Calculated properties

According to r²SCAN+D3(BJ), ZrTaSn2Se8 (P2/m) has a volume of 26 Å3/atom.